Calculated properties

Task: estimate the r²SCAN result for an O atom (bonded to 3 Ga; 2.96 Å from the defect) at interstitial H (charge +1; as a hydroxyl; nearest metals Zn at 2.4 Å, Ga at 2.4 Å, Ga at 2.6 Å, Zn at 2.6 Å and Ga at 2.8 Å) in gallium zinc oxide (amorphous, 2 Ga per 1 Zn) (remark: not checked against measurements; a learned potential made the glass; includes a lasting rearrangement of the glass; without the cell's charged background, about 0.2 eV higher per unit of positive charge; with the core hole its sign may differ).
Answer: initial-state O 1s binding energy relative to the average for oxygen in the defect-free film -0.10 eV and initial-state contribution to the O 1s binding energy shift, referenced to the same atom with no defect present 0.03 eV

Q: What does r2SCAN with half a core hole give for an O atom (neighbours In at 2.13 Å (which has 6 O), In at 2.15 Å (6 O), In at 2.21 Å (6 O), In at 2.46 Å (6 O)) in In<sub>2</sub>O<sub>3</sub> in the amorphous phase (defect-free, melt-quenched sample 7, broadened by 1 eV, energy scale aligned to the experimental peak of ZnO) (remark: such values missed their lab check; a learned potential made the glass)?
A: The X-ray absorption onset E<sub>onset</sub> at the O K edge (0.25 Mb criterion) is 531.51 eV, the center of gravity of the O K-edge absorption from 528 to 548 eV is 538.30 eV, the location of the 1st of 2 maxima in the O K-edge absorption cross-section is 533.5 eV and the photon energy of O K-edge absorption peak 2 of 2 is 538.9 eV.

Task: estimate the GGA-PBEsol result for the band of the Ga-O stretch of OH bonded to Ga (mixed with the rock of CH3 bonded to Ga; the higher in wavenumber of 2 such; one mode per cell) at the reacting site before the step O-GaMe2* + H2O → O-GaMe(OH)* + CH4 (earlier: GaMe3 binds at O-H and loses Me as CH4) on amorphous InGaZnO4 with 6.9 OH per nm² (1.2 nm² cell) (remark: one small patch, and a learned potential made the glass).
Answer: average length of the stretching bonds 1.782 Å

Q: What does r2SCAN+rVV10 give for polar o-HfO<sub>2</sub> (011) (bulk Pmn2_1, free-standing slab, 5 cation layers) (top and bottom surfaces each with 2 O swapped for as many NH per 43 Å², Miller indices of the 3.4 × 5.1 × 3.8 Å cell) (remark: not checked against measurements; it may have no barrier to the lower form; only metastable)?
A: The relaxation of the metal-layer spacing d_1,2 compared with the bulk crystal (first layer on the positive side of the polarization) is -1.5 %, the relaxation of the metal-layer spacing d_2,3 compared with the bulk crystal (first layer on the positive side of the polarization) is 0.0 %, the relaxation of the metal-layer spacing d_3,4 compared with the bulk crystal (first layer on the positive side of the polarization) is -0.4 % and the relaxation of the metal-layer spacing d_4,5 compared with the bulk crystal (first layer on the positive side of the polarization) is -1.8 %.

Q: What does r2SCAN+rVV10 give for BF<sub>3</sub> on an otherwise clean Ti(0001) surface (0.84 intact molecules per nm²) (remark: the slab's magnetism is unchecked; the slab's magnetism is probably much exaggerated; at best metastable, as a reacted form is lower in r2SCAN+rVV10)?
A: The slab deformation energy is 0.21 eV, the adsorbate distortion energy is 1.94 eV, the ΔE<sub>int</sub> of the deformed adsorbate and slab is -3.67 eV, the ΔE<sub>c</sub>,nl on adsorption (nonlocal dispersion term) is -0.22 eV, the change in zero-point energy upon adsorption is -0.01 eV and the maximum adsorbate vibrational wavenumber (harmonic approximation) is 984 cm⁻¹.

Q: What does binary-encounter-Bethe (BEB) theory on G0W0 levels//ωB97X-D3(BJ) give for gaseous LaCl2(OiPr) (name: dichloro(isopropoxo)lanthanum) (remark: not checked against measurements)?
A: The total ionisation cross section σ<sub>ion</sub> for 100 eV electrons is 22.4 Å², the total ionisation cross section σ<sub>ion</sub> for 200 eV electrons is 17.5 Å², the total ionisation cross section σ<sub>ion</sub> for 500 eV electrons is 10.1 Å² and the total ionisation cross section σ<sub>ion</sub> for 1000 eV electrons is 6.11 Å².

Q: What does r2SCAN on r2SCAN+rVV10 geometries give for a Ga atom (in C6H18ClGaSbSi2; bonded to Cl and Sb, and to 2 O of the surface) of the adsorbed product of the step O-GaCl2* + Sb(SiMe3)3 → O-GaCl(Sb(SiMe3)2)* + SiMe3Cl (earlier: GaCl3 monomer binds at O-H and loses Cl as HCl) on (101)-oriented α-cristobalite SiO<sub>2</sub> with a single-silanol surface concentration of 4.9 × 10¹⁴ cm⁻² (adsorption density 0.61 nm⁻²) (remark: the product may have lower forms)?
A: The ground-state q<sub>Bader</sub>(Ga) is 1.28 e.

Task: estimate the rev-vdW-DF2 with spin-orbit coupling result for bilayer of CdI<sub>2</sub>-type ZnBr<sub>2</sub> on ZrSe<sub>2</sub> in parallel AbC BcA stacking (sites lettered from the bottom) (stacking sequence read from the bottom up, capital letters denote anions, lattice-matched by strain) (remark: not checked against measurements).
Answer: calculated energy gap 0.21 eV

Q: What does r2SCAN+rVV10//rev-vdW-DF2 give for chd (1,3-cyclohexadiene) adsorbed on Rh(100) (1.82 nm² cell, chd: 1,3-cyclohexadiene) (remark: not checked against measurements; at best metastable in rev-vdW-DF2)?
A: The average E<sub>ads</sub> at 1.1 adsorbates/nm², negative for exothermic adsorption is -3.11 eV.

Task: estimate the GGA-PBEsol result for polar orthorhombic (Pca21) Hf<sub>0.5</sub>Zr<sub>0.5</sub>O<sub>2</sub> with N on 3.12% of the anion sites and compensating vacancies on 1.56% of the O sites ((111) thin film, in-plane biaxial strain +2%, one Hf<sub>16</sub>Zr<sub>16</sub>O<sub>61</sub>N<sub>2</sub> quasirandom supercell, homogeneous ferroelectric switching with the path passing through the tetragonal polymorph) (remark: the same calculation in r2SCAN+rVV10 missed its lab check; real films switch at far lower fields).
Answer: forward-switching intrinsic E<sub>c</sub>, from the steepest gradient of the energy–polarization path 9.8 MV/cm and backward intrinsic coercive field (maximum-slope estimate from the switching path) 6.5 MV/cm

Task: estimate the HSE result for Ge on Si's site next to interstitial Cu in diamond cubic Si in Fd-3m (charge 0, spin 1/2, about C2v symmetry, nucleus: Cu with 9 Si at 2.42 to 2.76 Å and 1 Ge at 2.79 Å, part of the defect and with the most spin) (remark: transition-metal guests' couplings missed their lab check; probably depends on the cell's size).
Answer: principal value of A(⁶³Cu) closest to zero 1416 MHz, ⁶³Cu principal hyperfine coupling constant (intermediate in magnitude) 1417 MHz, principal copper-63 hyperfine component of greatest magnitude 1418 MHz and core-electron part A<sub>1c</sub> of the ⁶³Cu contact hyperfine coupling 9.50 MHz

Task: estimate the rev-vdW-DF2 result for H<sub>2</sub>/Al<sub>3</sub>Ti(110) (Al termination, CH<sub>3</sub> precoverage 8.6 nm⁻²) (surface cell area 1.4 nm²) (remark: the layer has a lower arrangement that the search missed; the layer is metastable).
Answer: r(H–H) within the adsorbate 0.75 Å

Task: estimate the optB88-vdW//rev-vdW-DF2 result for Ru(CH<sub>2</sub>CHCHCH<sub>2</sub>)(CO)<sub>3</sub>* dissociation into Ru(CH<sub>2</sub>CHCHCH<sub>2</sub>)(CO)<sub>2</sub>* and CO* on H-precovered Ru(0001) (10.1 H/nm²) (surface cell area 1.59 nm²) (remark: the same calculation in rev-vdW-DF2 missed its lab check on clean surfaces' barriers; a ligand is bound by another atom than usual; the search may have missed a lower arrangement of the layer).
Answer: barrier height from the adsorbed reactant to the transition state 0.38 eV

Q: What does r²SCAN give for an In atom (with a share of the trapped electrons; neighbours O at 2.13, 2.17 and 2.35 Å; nearest metal Zn at 2.64 Å; 2.64 Å from the defect) at interstitial H (charge -1; as a hydroxyl; nearest metals Zn at 2.2 Å, Zn at 2.3 Å, Zn at 2.4 Å, Zn at 2.4 Å and Zn at 2.5 Å) in amorphous In-Zn oxide (In:Zn = 1:5) (remark: a learned potential made the glass; metals trap two of the electrons, and in HSE06 such forms are almost never as stable as charge +1; includes a lasting rearrangement of the glass)?
A: The gain ΔN<sub>s</sub> in sphere-integrated s-state occupation, referenced to the same atom in the defect-free system is 0.24.

Q: What does r²SCAN give for tantalum carbide in Fm-3m, No. 225 (pure shear stress on the (110) plane in the [1-10] direction) (remark: past the first instability in r2SCAN)?
A: The shortest Ta–C bond length at peak stress among bonds present in the unstrained crystal is 2.1 Å and the largest separation of initially neighbouring tantalum and carbon atoms at the highest stress reached is 2.53 Å.

Task: estimate the ωB97M-V//r2SCAN+rVV10 result for Sn(NMe2)4 adsorbed on bare GaN(10-10) (1.01 intact molecules per nm²) (remark: not checked against measurements).
Answer: E<sub>slab</sub>+ads − E<sub>slab</sub> − E<sub>ads</sub>,free -4.92 eV